Computed values

| crystal | space group | theory | remark | computed electronic band gap [eV] |
|---|---|---|---|---|
| orthorhombic MgHg3S4 | No. 38 | DFT (PBE) | doubtful | 0.15 |